According to SevenNet-l3i5 (machine-learned potential), Cr₂AsTe₆ (P3̄1m, no. 162) (remark: doubtful: it relaxed to a cell whose proportions differ from the given one's by over 8%) has an incompressibility of 19 GPa.